Compound; Space group; Theory; Modulus of elasticity in shear [GPa]; Young's modulus [GPa]
Tb₆C₃Se₂; C2/m; DFT-r2SCAN; 57; 140
Sc₁₁Ga₂₀VO₄₈; F222; DFT-r2SCAN; 85; 219
TiOsCu; P6₃/mmc; DFT-r2SCAN; 108; 281
Ni3S4; Fd-3m; r2SCAN+rVV10; 52; 136